* cubic Nb$_{12}$SeS$_3$ in Fm$\bar{3}$: GFN1-xTB (tight binding) (remark: doubtful: the cell and its end members may not have kept one structure) ΔE$_{mix}$ vs. Pm$\bar{3}$n Nb$_3$S and Pm$\bar{3}$n Nb$_3$Se -21.75 meV atom⁻¹